DFT results

NaAuTe (space group P63/mmc), (11-20) surface, 7.1 Å film by HSEsol -> ionization potential 5.7 eV
Mg2CdHgTe4 (space group No. 6), neutral Mg-site vacancy (V_Mg) (site 2 of 2), 32 atoms/cell by HSEsol (remark: doubtful: the k-mesh, or the interpolation on it, may be too coarse) -> calculated widest gap near the Fermi level 1.078 eV, net spin moment of the cell 2 μB, largest spin moment on one atom 0.133 μB
InSbSe2Te, Sn substitutional on Sb (Sn_Sb) in a sheet, 25% Sn doping by DFT-PBEsol -> height between the outermost atoms 6.850 Å, mean distance from the doped site to its 6 nearest neighbours 2.929 Å, change in area per atom -0.735 %
zinc-blende HgSe (space group No. 216), (110) surface plane, 6.5 Å thick film by DFT-HSE06 -> calculated band gap 1.4 eV [experiment: bulk HgSe (F-43m): band gap = 0.0 eV (zero-gap material)]
Zr2Ta5C7 (space group No. 2), vanadium substitutional on Ta (site 1 of 3), 1 of 10 replaced by DFT-PBE (remark: doubtful: it includes the strain energy of another functional's geometry) -> substitution energy 0.9 eV
Cu2InAlO4 (space group No. 164), (11-20) surface plane, 7.7 Å thick film by DFT (LDA) -> electron affinity 4.5 eV
SnO2, (110)-oriented film, thickness of about 7 Å, with substitution of the outermost Sn by Zr by DFT (LDA) -> ionization potential 6.0 eV
rock-salt ZrN, (110) surface plane, 4.8 Å thick film by DFT-PBEsol -> work function 3.2 eV [experiment: ZrN (Fm-3m): work function = 3.9 eV]
TiTaSi4 (space group F222), (110) surface, 4.2 Å film by PET-OMat-S (machine-learned potential) -> surface energy 1.8 J/m²
ThPb (space group No. 166), (11-20) surface plane, 5.2 Å thick film by DFT-PBEsol -> surface energy 1.1 J/m²
In3AlGa2P6 (space group No. 157), Hg substitutional on In (Hg_In), 1 of 9 replaced by DFT-r2SCAN -> lattice constant a 6.908 Å, lattice constant c 6.650 Å, mean distance from the doped site to its 4 nearest neighbours 2.517 Å, change in volume per atom -0.378 %
ScAlN2 (space group No. 8) by DFT-PBEsol -> density 3.514 g/cm³, mean distance to the nearest neighbour 1.940 Å, lattice constant a 5.935 Å, lattice constant b 10.25 Å, lattice constant c 4.660 Å, β of the conventional cell 90.05 °
TiW4 (space group No. 12) by MACE-MPA-0 (machine-learned potential) -> bulk modulus 296 GPa
WC-type MoC, (11-20) surface plane, 8.7 Å thick film by DFT-PBEsol -> mean distance to the nearest neighbour 2.113 Å, distance between the film's outermost nuclei 7.052 Å, shortest distance between two atoms 2.019 Å
NaAlI4 (space group No. 62), neutral Na-site vacancy (V_Na), 24-atom cell, μ_i = μ_i(pure element) by BLYP+D3(BJ) (remark: doubtful: it includes the strain energy of another functional's geometry) -> defect formation energy 3.7 eV
HfZrO4 (space group P21/m), (010) surface, 5.4 Å film by HSE06@PBE -> calculated band gap 5.0 eV